DFT results

With LDA, we obtain for a (001)-oriented surface of Ag2CuIn4 (C2/m) (10.5 Å film) (remark: doubtful: it includes the strain energy of another functional's geometry) a surface energy σ of 0.8 J/m².

Calculations on a (001)-oriented surface of Ca2RhF8 (C2/m) (12.7 Å film) with vdW-DF2 (remark: doubtful: it includes the strain energy of another functional's geometry) yield a surface energy σ of 0.6 J/m².

Calculations on a (10-10)-oriented surface of Sc3Ir2In3 (P-62m) (12.8 Å film) with r2SCAN+D3(BJ)-ATM+SOC (remark: doubtful: it includes the strain energy of another functional's geometry) yield a surface energy σ of 1.8 J/m².

Calculations on the (10-10) surface of Ba2Cu6P3 (P-62m) (20.0 Å film) with r2SCAN+SOC (remark: doubtful: it includes the strain energy of another functional's geometry) yield a surface energy σ of 0.6 J/m².